Calculated properties

At the MACE-MPA-0 (machine-learned potential) level, Ga2BAs3 (Imm2) shows a softest optical mode frequency at q = 0 (negative if unstable) of 80.55 cm^-1.
According to PET-MAD-S 1.6 (machine-learned potential), Cd2BiAsS6 (P-31c) has an average volume per atom of 25 Å^3/atom.
At the PET-OMat-S (machine-learned potential) level, Cd2SnGeAs4 (Fmm2) shows an energy relative to the I-4 ordering of 27.18 meV/atom.
At the PBE+U level, CsBe3CoF9 (P-6c2) shows a heat of formation of -3.3 eV per atom.
At the DFT-PBE level, Ca2HfZrO6 (P4/mmm) (remark: doubtful: it includes the strain energy of another functional's geometry) shows a heat of formation of -3.2 eV per atom.
In the lab, NiSi (B31 (MnP type), Pnma) shows a density of 5.86 g/cm³. At the DFT-PBEsol level, NiSi (P63/mmc) (wurtzite-type initial configuration) shows a density ρ of 4.817 g/cc, an average nearest-neighbour interatomic distance of 2.230 angstrom, a cell parameter a of 3.936 angstrom, a unit-cell parameter c of 4.459 angstrom and a shortest interatomic distance involving Ni of 2.230 angstrom.
According to vdW-DF, In2AsN (P-4m2) ((001) plane strained biaxially by -2%) has a mean Fermi speed of 3.051 10⁵ m/s, a strain energy per atom of 4.936 meV/atom and a half-trace of the in-plane stress tensor (compression negative) of -1.644 GPa.
At the PET-MAD-S 1.6 (machine-learned potential) level, a sheet of CuTe2I (remark: without LO-TO splitting) shows an ω_max(Γ) of 190 cm^-1.